Simulation summary

AlAs, B-on-Al substitution, neutral | r2SCAN | B–As distance to the 4 nearest As neighbors 2.18 Å | force constant k of the B–As stretch (4 nearest As atoms) 4.1 eV/Å²